single H atom on RuSi (CsCl type) (110) terminated by both Ru and Si, with 12.3 preadsorbed F per nm², periodic surface cell of 0.97 square nanometres; rev-vdW-DF2 (remark: the surface itself rearranges; the layer rearranges into a lower form than its reference; an adsorbed state may be short-lived; the layer has a lower arrangement that the search missed; may include a further rebuilding of the surface); Bader charge on the adsorbate (net): -0.21 e; adsorbate-induced work function change: -0.03 eV; maximum harmonic vibrational wavenumber of the adsorbate: 1033 cm^-1
Rh(CH2CHCH2)2 on the (111) surface of rhodium precovered with 3.8 iodine atoms per nm², periodic surface cell of 1.57 square nanometres; r2SCAN+rVV10//rev-vdW-DF2 (remark: the same calculation in rev-vdW-DF2 missed its lab check on clean surfaces; the slab's lower magnetic state isn't used); formation energy referenced to solid Rh and gas-phase CH4 and H2: 5.96 eV
SiHCl3* dissociation to SiCl3* and H* on the Co/Si-terminated CoSi(100) surface at a preadsorbed Cl coverage of 8.5 nm⁻², periodic surface cell of 1.17 square nanometres; harmonic transition-state theory on optB88-vdW//rev-vdW-DF2 (remark: the same calculation in rev-vdW-DF2 missed its lab check on clean surfaces' barriers; the surface itself rearranges; the layer rearranges into a higher form than its reference, and a lower one may exist; may be too fast, as any rise to the separated fragments isn't counted); log10 of the forward rate coefficient in s⁻¹ at 200 °C: -13.9; log10 of the forward rate coefficient in s⁻¹ at 300 °C: -9.4; log10 of the forward rate coefficient in s⁻¹ at 400 °C: -6.3
Si impurity in the Σ19 (116)[1-10] symmetric tilt boundary of bcc tungsten, solute coverage of 1.62 nm⁻²; RPBE (remark: the same calculation in r2SCAN missed its lab check); impurity segregation energy at its preferred segregation site, relative to its preferred site in bulk tungsten (negative if bound): -2.05 eV
isolated Ru atom adsorbed on Cu(111) covered by two pseudomorphic Rh overlayers; DFT (PBEsol) (remark: not checked against measurements; a lower site may have been missed; the adatom is metastable, as it's lower once it enters or rearranges the surface; the adatom is partly embedded, or the surface buckles under it; probably depends on the cell's size; functionals disagree on its spin; the added element's arrangement is assumed); lowest hopping diffusion barrier: 0.320 eV; hopping barrier in the direction with the second-lowest diffusion barrier: 0.320 eV; adatom–surface atom exchange barrier, E_ex: 0.811 eV
clean h-La2O3(0001) surface, O atom (bonded to C, and to 3 La of the surface) of intact adsorbed Mo(CO)6, adsorbate coverage of 0.83 per nm²; HSE06 ΔSCF on r2SCAN+rVV10 geometries (remark: not checked against measurements; a bond of the surface opens; a little less sure, as it converged slowly); ΔE_B(O 1s) vs. O bonded to C in gas-phase molybdenum hexacarbonyl: -4.18 eV
monoclinic HfO2 [P2_1/c, No. 14], N-Ti pair (N_i–Ti_Hf), total spin moment of 0 μB in the -1 charge state and 1 μB in the -2 charge state, with a metastable structure in the -1 charge state; HSE06 hybrid DFT (remark: one charge is never the lowest (negative U)); E(2−/1−) - E_VBM: 4.02 eV; E_CBM - E(2−/1−): 1.70 eV
amorphous mixed oxide of indium, gallium and zinc in the atomic proportions 3:2:1, O atom (bonded to 3 In and 1 Ga at 1.96 to 2.32 Å), sample 4, generated by quenching, no defect introduced; r2SCAN with semicore states (remark: such values missed their lab check; a learned potential made the glass); oxygen-17 quadrupolar coupling C_Q: 2.24 MHz
the reaction Si2H6* → SiH3SiH2* + H* on Si-terminated NiSi2(111) precovered with 15.6 Ni per nm², 1.15 nm² cell; harmonic transition-state theory on rev-vdW-DF2 (remark: this method missed its lab check on clean surfaces' barriers; the surface itself rearranges); log10 of the reverse reaction rate per site in s⁻¹ at unit coverages and 300 °C: 10.6; log10 of the fraction of gas-phase collisions with the surface that lead to reaction at 300 °C: 0.0
CH2NH on Al-terminated NiAl(100); detailed balance with unit sticking on r2SCAN+rVV10//rev-vdW-DF2 (remark: the same calculation in rev-vdW-DF2 missed its lab check on binding energies); log10(k_des/s⁻¹) at 200 °C: -14.2; log10(k_des/s⁻¹) at 300 °C: -8.6; log10(k_des/s⁻¹) at 400 °C: -4.7
clean Ta(110), band of the bend of CH bonded to two C and Ta (mixed with the C-C stretch of CH bonded to two C and Ta; bend of CH bonded to two C and two Ta; the higher in wavenumber of 2 such; one mode per cell) at the reacting site after the step RuCp2 → Ru(C5H5)* + C5H5*, slab model with a cell area of 1.2 nm²; rev-vdW-DF2 (remark: such values missed their lab check in r2SCAN+rVV10; the product may have lower forms); harmonic vibrational wavenumber ν̃: 1280 cm^-1
amorphous mixed oxide of indium, gallium and zinc in the atomic proportions 1:3:2, O atom (neighbours Ga at 1.83 Å (which has 4 O), Ga at 1.88 Å (3 O), Zn at 2.00 Å (4 O); 3.03 Å from the defect) at an O vacancy holding one H (charge 0; as H on metal; the missing O was bonded to 1 In and 2 Ga; nearest metals Ga at 1.7 Å, In at 2.2 Å, Ga at 2.8 Å, Ga at 2.8 Å and Ga at 3.3 Å); r2SCAN meta-GGA (remark: not checked against measurements; a learned potential made the glass; this form is never the stable one in HSE06); contact hyperfine parameter for O-17: -71.1 MHz; principal ¹⁷O hyperfine coupling constant of smallest magnitude: -59.3 MHz; principal ¹⁷O hyperfine coupling constant of intermediate magnitude: -59.4 MHz; largest-magnitude principal component of the oxygen-17 hyperfine interaction: -94.7 MHz
In-Ga-O in the amorphous phase (In:Ga at. ratio 1:2), Ga atom (bonded to 5 O; 2.62 Å from the defect) at an O vacancy with one H 3.6 Å away (charge -1; as H on metal; the missing O was bonded to 1 In and 2 Ga; the metals nearest to the vacant site are In at 1.5 Å, Ga at 1.7 Å, In at 2.5 Å, Ga at 3.0 Å and Ga at 3.3 Å); r2SCAN meta-GGA (remark: such values missed their lab check; a learned potential made the glass; metals trap two of the electrons, and in HSE06 such forms are almost never as stable as charge +1; the sign means little, as η is near 1); ⁷¹Ga quadrupole coupling C_Q (eQV_zz/h): 22.3 MHz; asymmetry η_Q of the quadrupole coupling tensor: 0.98
α-cristobalite SiO2(101) with single silanols (one OH per surface Si) at 4.9 per nm², reaction O-SiMe3* + Zr(NMe2)4 → O-Zr(NMe2)3* + SiMe3(NMe2) (inhibitor's displacement; following O-H* + SiMe3(NMe2) → O-SiMe3* + HNMe2; the grafted Si is bonded to one O of the surface), 1.63 nm² simulation cell; RPBE//r2SCAN+rVV10 (remark: not checked against measurements; a barrierless path may exist; the saddle may be that of another motion); activation barrier from the adsorbed state: 2.95 eV; saddle-point energy relative to the separated reactants: 3.45 eV
gaseous GeH2I, name: iodogermyl radical; binary-encounter-Bethe (BEB) theory on G0W0 levels//ωB97X-D3(BJ) (remark: this method missed its lab check); maximum total electron ionization cross section σ_max: 10.5 Å²
amorphous In-Ga-Zn oxide (In:Ga:Zn = 2:1:3), Zn atom (neighbours O at 1.98, 2.02, 2.05 and 2.36 Å; H at 1.72 Å; nearest metal Zn at 2.93 Å; 1.72 Å from the defect) at two interstitial H from a split H2 (charge 0; as one H on metal and a hydroxyl; the metals nearest to either H are Zn at 1.7 Å, Zn at 1.8 Å, Zn at 2.2 Å, In at 2.6 Å and In at 2.8 Å); r2SCAN meta-GGA (remark: such values missed their lab check; a learned potential made the glass); zinc-67 quadrupolar coupling C_Q: -7.2 MHz; asymmetry η_Q of the quadrupole coupling tensor: 0.46
In-Zn-O in the amorphous phase (In:Zn at. ratio 1:5), O atom (bonded to 1 In and 3 Zn; 3.95 Å from the defect) at an O vacancy (charge 0; the missing O was bonded to 2 In and 2 Zn; nearest metals Zn at 1.7 Å, In at 1.9 Å, In at 2.3 Å, Zn at 2.3 Å and Zn at 2.9 Å); r2SCAN meta-GGA (remark: not checked against measurements; a learned potential made the glass; it may ionize in a larger cell; with the core hole its sign may differ); initial-state oxygen 1s core-electron binding energy minus its mean value in the film without defects: 0.14 eV; initial-state O 1s core-level binding energy shift relative to the same atom in the defect-free structure: 0.06 eV
In_Si–H complex near the Si(001)/HfO2 interface, 3.0 Å deep in Si, interface 1, top HfO2/Si(001) interface; HSE06 hybrid DFT (remark: one site in one model; its depth differs with its charge; this method missed its lab check); isotropic Si-29 hyperfine coupling constant of the atom with the largest spin density, charge state +1: -25.0 MHz
Ir-doped stepped Mo(321) (one dopant atom on the Mo site 0.7 Å below the surface); rev-vdW-DF2; h_Ir above the clean-surface top atomic plane: -0.85 Å; Ir offset from the lattice site: 0.11 Å; shortest Ir–Mo distance: 2.57 Å; AIM atomic charge q_Ir: -1.11 e; largest atomic displacement in the host lattice: 0.08 Å
AlN(0001) with a 3:4 ratio of adsorbed F to top-layer Al, surface Al atom (bonded to 3 N and F; 1.8 Å below the adsorbate-free surface's top heavy atom) beside intact adsorbed InMe3, adsorbate coverage of 1.00 per nm²; HSE06 ΔSCF on r2SCAN+rVV10 geometries (remark: its lab check passed, but had no case like this; the slab has an unscreened polarization field; partly dissociated, with a bond stretched by over 18%; the slab's own field lowers the top's lines by roughly 0.55 eV against the substrate's; its calibration, in a metal, may not carry over; at best metastable, as a reacted form is lower; a bond of the surface opens); BE(Al 2p3/2) relative to E_vac of the surface prior to adsorption (single-line experimental calibration): 80.98 eV
diamond cubic Si [Fd-3m], N on Si's site next to S on Si's site, charge 0, spin 1/2, about C3v symmetry, nucleus: N with 3 Si at 1.83 Å, part of the defect, 4.48 Å from the atom with the most spin; PBEsol on HSE06 geometries (remark: the cell is far too small for this state; sensitive to the k-mesh); a_iso(¹⁴N): 20.4 MHz; dipolar hyperfine coupling T of ¹⁴N (A∥ = A_iso + 2T): 0.48 MHz; ¹⁴N quadrupole coupling constant e²qQ/h: -3.01 MHz; spin density integrated over the atom's Voronoi cell: 0.018 electrons
BaTiO3 perovskite, relaxed to zero stress, R3m symmetry, referred to the pseudocubic cell with a ≤ b ≤ c; r2SCAN+rVV10 (remark: this method missed its lab check; the cell is polar, so this may be a frozen ferroelectric's response); a-axis soft-mode contribution normalized to the a-axis ionic dielectric constant: 0.19; relative contribution of the soft mode to the lattice dielectric constant along b: 0.19
gaseous Ru(vtms)(CO)3, name: tricarbonyl(vinyltrimethylsilane)ruthenium; r2SCAN-D4//ωB97X-D3(BJ) (remark: not checked against measurements); vertical IE: 7.69 eV; IE_ad: 7.19 eV; EA_v: 0.53 eV; adiabatic EA with rearrangement of the anion: 1.90 eV; anion VDE (rearranged anion structure): 2.43 eV
the reaction HfCpCl2* → HfCl2* + (Cp)* on Si-terminated HfSi(210) (axes b < c < a); r2SCAN+rVV10//rev-vdW-DF2 (remark: the same calculation in rev-vdW-DF2 missed its lab check; DFT didn't follow the whole path); forward activation barrier from the adsorbed reactant: 1.61 eV
Pd(111)/w-Zn0.67Mg0.33O(0001)/Pd(111) capacitor in short circuit, 8 cation planes thick, ordered alloy with zigzag chains of the minority cation, fcc Pd strained to the film, abrupt single-domain model, at the interface the polarization points toward; r2SCAN+rVV10 (remark: not checked against measurements); density of atomic contacts across the interface between film-side Mg and electrode-side Pd: 3.7 per nm²; shortest Mg(film)–Pd(electrode) distance: 2.60 Å; mean interfacial bond length between film Mg and electrode Pd: 2.60 Å; density of atomic contacts across the interface between film-side Zn and electrode-side Pd: 22.0 per nm²; shortest Zn(film)–Pd(electrode) distance: 2.69 Å; mean interfacial bond length between film Zn and electrode Pd: 2.71 Å
an O vacancy near the interface of GeO2 on Ge(001), 0.9 Å into the amorphous GeO2 from interface 2, at a site bonded to 2 Ge; TASK (remark: one site in one model; shallow levels aren't counted); most stable charge state over the full Ge bandgap: 0.00 e
Ir [Fm-3m, No. 225], randomly distributed substitutional Mo on Ir sites, 12.0 defects per 100 lattice sites, static lattice, directionally averaged; r2SCAN + Kubo-Greenwood on PBEsol geometries (remark: spin-orbit coupling, which is left out, would probably raise it); ρ_0: 22.3 μΩ cm; residual electrical resistivity normalized by defect concentration: 1.9 μΩ cm per % of sites
reactant complex (RC) of CrO2Cl2 + HN(CH3)2 → CrO2(N(CH3)2)Cl + HCl, a gas-phase protolysis, spin singlet; ωB97X-D3(BJ); distance between the H and Cl atoms that become bonded in the reaction: 2.46 Å; H-Cl Mayer bond order (bond formed by the reaction): 0.04
In-Ga-O in the amorphous phase (In:Ga at. ratio 3:1), O atom (bonded to 2 In and 1 Ga; 3.12 Å from the defect) at an O vacancy (charge 0; the missing O was bonded to 2 In and 1 Ga; nearest metals In at 1.6 Å, Ga at 1.6 Å, In at 2.3 Å, In at 3.2 Å and Ga at 3.5 Å); HSE06 on r2SCAN geometries (remark: such values missed their lab check; a learned potential made the glass); oxygen-17 quadrupolar coupling C_Q: 3.43 MHz
normal spinel MgAl2O4, Zr replacing Al (ZrAl), each chemical potential set to the energy per atom of the pure element; rev-vdW-DF2 with HSE06 band edges (remark: not checked against measurements); defect formation energy at mid-gap: 0.53 eV; ground-state defect charge for E_F − E_V = E_g/2: 1 e
amorphous Si2N2O with one added Ge atom, total charge +1, E_F halfway between the band edges, sample mean over cells with the metal at each cell's lowest-energy site; r2SCAN meta-GGA (remark: not checked against measurements; a learned potential made the glass; the guest binds to a flaw of the glass in some cells); formation energy in the Ge-rich limit (bulk Ge reference): 2.66 eV; solution energy relative to a free Ge atom: -1.22 eV
reaction Ni(acac)2(g) + 16 O3(g) → Ni(s) + 10 CO2(g) + 7 H2(g) + 16 O2(g), acac: acetylacetonate; optB88-vdW//rev-vdW-DF2 (remark: this method missed its lab check, putting depositions too far uphill); electronic energy of reaction: -52.05 eV; ΔG at 200 °C with each gas at 1 bar: -63.38 eV; ΔG at 300 °C with each gas at 1 bar: -65.51 eV; ΔG at 400 °C with each gas at 1 bar: -67.62 eV